When Co2Cu2Ni (P1) is calculated with MACE-MPA-0 (machine-learned potential), the ΔE vs. C2/m order is -6.205 meV/atom.
When PdPtRhCr (No. 99) (biaxial ε_∥ = +1.5%, (100) plane) is calculated with hybrid DFT (HSE06), the near-Fermi-level density of states (DOS, window half-width ≈ 0.4 eV) is 0.542 states/eV per atom and the largest atomic spin magnetic moment is 3.257 Bohr magnetons.